DFT results

According to HSE06, one extra H2O molecule (intact or dissociated into two OH groups) in a-InGaZnO4 (cooling rate 3 K/ps) (at a site beside a void where it rests at charge 0 as a whole molecule, with O bonded to Zn at 2.08 Å) (remark: a learned potential made the glass; not checked against measurements, and a related check on crystals missed; one site in one model) has an energy of the dissociated state (two OH groups) relative to the molecular state of 0.28 eV. At the DD-PBE0 level, a single H2O inserted into amorphous In-Ga-Zn oxide (1:3:6 cation ratio) as an intact molecule or an OH pair (averaged over sites neighbouring voids) (remark: a learned potential made the glass; not checked against measurements, and a related check on crystals missed) shows an energy of the dissociated state (two OH groups) relative to the molecular state of -0.46 eV. According to HSE06, a single H2O inserted into amorphous In-Ga-Zn oxide (2:3:1 cation ratio) as an intact molecule or an OH pair (at a site beside a void where it rests at charge 0 as a whole molecule, with O bonded to In at 2.26 Å) (remark: a learned potential made the glass; not checked against measurements, and a related check on crystals missed; one site in one model) has an energy of the dissociated state (two OH groups) relative to the molecular state of 0.07 eV. At the r²SCAN level, one added water molecule (whole or as two hydroxyls) in amorphous In-Ga oxide (In:Ga = 1:1) (at a site beside a void where it rests at charge 0 as two hydroxyls, with O bonded to Ga at 1.87 Å, In at 2.08 Å, and O bonded to Ga at 2.03 Å, In at 2.17 Å) (remark: a learned potential made the glass; not checked against measurements, and a related check on crystals missed; one site in one model) shows an energy of the dissociated state (two OH groups) relative to the molecular state of -0.27 eV. According to HSE06 (relaxed in HSE06), a single H2O inserted into amorphous In-Ga-Zn oxide (1:4:1 cation ratio) as an intact molecule or an OH pair (at a site beside a void where it rests at charge 0 as two hydroxyls, with O bonded to Ga at 2.01 Å, In at 2.11 Å, and O bonded to Ga at 1.93 Å, In at 2.33 Å) (remark: a learned potential made the glass; not checked against measurements, and a related check on crystals missed; one site in one model) has an energy of the dissociated state (two OH groups) relative to the molecular state of -0.67 eV. According to HSE06, one added water molecule (whole or as two hydroxyls) in amorphous In-Ga oxide (In:Ga = 3:1) (at a site beside a void where it rests at charge 0 as two hydroxyls, with O bonded to Ga at 1.85 Å, In at 2.14 Å, and O bonded to In at 2.13 Å, In at 2.63 Å) (remark: a learned potential made the glass; not checked against measurements, and a related check on crystals missed; one site in one model) has an energy of the dissociated state (two OH groups) relative to the molecular state of -0.10 eV. According to HSE06 (relaxed in HSE06), a single H2O inserted into amorphous In-Ga-Zn oxide (3:1:2 cation ratio) as an intact molecule or an OH pair (at a site beside a void where it rests at charge 0 as two hydroxyls, with O bonded to In at 2.19 Å, In at 2.21 Å, In at 2.27 Å, and O bonded to Zn at 2.03 Å, In at 2.10 Å) (remark: a learned potential made the glass; not checked against measurements, and a related check on crystals missed; one site in one model; includes a lasting rearrangement of the glass) has an energy of the dissociated state (two OH groups) relative to the molecular state of -1.18 eV. At the HISS level, a single H2O inserted into amorphous In-Ga-Zn oxide (5:1:6 cation ratio) as an intact molecule or an OH pair (at a site beside a void where it rests at charge 0 as two hydroxyls, with O bonded to Zn at 2.01 Å, Zn at 2.18 Å, In at 2.21 Å, and O bonded to Ga at 2.04 Å, In at 2.35 Å, Zn at 2.38 Å) (remark: a learned potential made the glass; not checked against measurements, and a related check on crystals missed; one site in one model; includes a lasting rearrangement of the glass) shows an energy of the dissociated state (two OH groups) relative to the molecular state of -0.57 eV. At the HSE06 (relaxed in HSE06) level, a single H2O inserted into amorphous In-Ga-Zn oxide (1:2:1 cation ratio) as an intact molecule or an OH pair (averaged over sites neighbouring voids) (remark: a learned potential made the glass; not checked against measurements, and a related check on crystals missed) shows an energy of the dissociated state (two OH groups) relative to the molecular state of -0.54 eV. At the HSE06 (relaxed in HSE06) level, a single H2O inserted into amorphous In-Ga-Zn oxide (2:1:2 cation ratio) as an intact molecule or an OH pair (at a site beside a void where it rests at charge 0 as two hydroxyls, with O bonded to Zn at 1.90 Å, In at 2.18 Å, and O bonded to Zn at 2.06 Å, Zn at 2.16 Å, Zn at 2.22 Å) (remark: a learned potential made the glass; not checked against measurements, and a related check on crystals missed; one site in one model; includes a lasting rearrangement of the glass) shows an energy of the dissociated state (two OH groups) relative to the molecular state of -0.20 eV. At the r²SCAN level, one H2O molecule incorporated in a-Ga2O3 (intact or as two OH groups) (at a site beside a void where it rests at charge 0 as two hydroxyls, with O bonded to Ga at 1.89 Å, Ga at 1.92 Å, and O bonded to Ga at 1.93 Å, Ga at 2.14 Å) (remark: a learned potential made the glass; not checked against measurements, and a related check on crystals missed; one site in one model) shows an energy of the dissociated state (two OH groups) relative to the molecular state of -0.96 eV. According to r²SCAN, one added water molecule (whole or as two hydroxyls) in amorphous In-Zn oxide (In:Zn = 5:1) (at a site beside a void where it rests at charge 0 as two hydroxyls, with O bonded to In at 2.14 Å, In at 2.16 Å, and O bonded to In at 2.29 Å, In at 2.29 Å, In at 2.34 Å) (remark: a learned potential made the glass; not checked against measurements, and a related check on crystals missed; one site in one model; includes a lasting rearrangement of the glass) has an energy of the dissociated state (two OH groups) relative to the molecular state of -1.13 eV.